First-principles data

| Crystal | System | Functional | Remark | Energy change on moving the solute from a substitutional site in bulk CuAl2 to the most stable segregation site [eV] |
|---|---|---|---|---|
| Ta substituting for Al at the (112)[1-10] symmetric tilt grain boundary in θ-CuAl2 | one solute atom per 0.83 nm² | GGA-PBEsol | not checked against measurements | -0.51 |
| manganese substituting for copper at the coincidence interface between Al-terminated θ-CuAl2(001) and N-terminated WC-type TaN(0001) | A = 1.08 nm² per solute, coincidence lattice of 3:15 surface meshes, azimuthal rotation 15°, TaN strained by 0.1% and -3.7% | r²SCAN | not checked against measurements; an idealized interface, with no sites tried inside the TaN | -0.42 |